According to r²SCAN+rVV10 with HSE06 band edges, a film of Pd2Si(10-10) [P-62m] on Cu2HgSiSe4(110) [Pmn21] (remark: this method failed a lab check: a barrier's change between two metals on one substrate) has an n-type SBH of 0.42 eV and a p-type SBH of 0.62 eV.
At the r²SCAN with HSE06 band edges level, ZrOs on AlGaN2(000-1) (remark: this method failed its lab check) shows an n-type SBH of 2.06 eV and a p-type SBH of 2.12 eV.